DFT results

With hybrid DFT (HSE06), we obtain for N on O's site with added H near the interface of amorphous Al2O3 on ZnO(11-20) (2.3 Å into the ZnO from interface 1) (remark: one site in one model; the passivant doesn't stay bonded at the defect; an unsure charge correction; this method missed its lab check) a transition level above valence band of ZnO (+4/+3) of 0.29 eV.